When interstitial Mo in galena (PbS) (space group Fm-3m) is calculated with r2SCAN+rVV10, the Q$_{Bader}$(Mo), q = +4 is 1.32 e, the Q$_{Bader}$(Mo), q = +3 is 1.19 e, the Q$_{Bader}$(Mo), q = +2 is 1.06 e and the Q$_{Bader}$(Mo), q = +1 is 0.95 e. When interstitial Mo in MgZnO2 (space group Pmc21) (an ordered alloy) is calculated with r²SCAN (remark: this charge state isn't settled), the Q$_{Bader}$(Mo), q = +5 is 2.43 e, the Q$_{Bader}$(Mo), q = +3 is 1.99 e and the Q$_{Bader}$(Mo), q = +2 is 1.72 e.